First-principles data

Q: What does r²SCAN give for cubic TiAuAl [F-43m]?
A: The energy above the convex hull is 42 meV per atom, the cohesive energy per atom is 4.41 eV atom⁻¹, the ρ is 8.08 g/cm3 and the ΔE_f with SOC is -0.564 eV atom⁻¹.

Task: estimate the r²SCAN with spin–orbit coupling result for orthorhombic K2CaCdBi2 [Ibam].
Answer: hole-band spin splitting 0.00 meV, spin-splitting parameter α of the valence band 0.00 eV Å, conduction band spin-splitting energy 0.00 meV and conduction-band spin-splitting coefficient α 0.00 eV Å

Task: estimate the r²SCAN+rVV10 result for C13H12N2O2 [P-1].
Answer: minimum C–H interatomic distance 1.08 angstrom, minimum C–N interatomic distance 1.16 angstrom, closest C–C contact distance 1.33 angstrom and minimum C–O interatomic distance 1.41 angstrom

Task: estimate the r²SCAN result for tetragonal Mg5Au4Al [P4/mmm].
Answer: mean Mg Bader volume 5.8 Å3, mean Au Bader volume 30.2 Å3 and mean Al Bader volume 27.9 Å3

Q: What does r²SCAN give for orthorhombic Mn4Co3Ru [Pmmm]?
A: The unscreened free-carrier plasma energy ħω_p is 3.82 eV, the lowest unscreened intraband plasma energy over electric-field directions is 3.19 eV, the solar absorptance of an opaque sample is 41 %, the visible light transmittance of a 10 nm film is 21 %, the width of the hyperbolic region is 0.00 eV and the ⟨ε_2^inter⟩ (800–2500 nm) is 43.

Task: estimate the r²SCAN result for Pt8GaAl2 [Immm].
Answer: Fermi-level DOS projected onto Pt 5d orbitals (per eV per Pt atom) 0.42, Fermi-level DOS projected onto Ga 4s orbitals (per eV per Ga atom) 0.079, Fermi-level DOS projected onto Ga 4p orbitals (per eV per Ga atom) 0.18 and Fermi-level DOS projected onto Al 3p orbitals (per eV per Al atom) 0.18

Q: What does r²SCAN shifted to the HSE06 gap give for rhombohedral Li4HoTm3S8 [R-3m]?
A: The n_⊥c (λ = 589 nm) is 2.47 and the refractive index at 589 nm for light polarized along c is 2.35.

Task: estimate the r²SCAN+rVV10 result for rhombohedral ZrHSeI [R3m].
Answer: mean Zr Bader volume 12.8 Å3, mean H Bader volume 6.1 Å3, mean Se Bader volume 30.2 Å3 and mean I Bader volume 34.2 Å3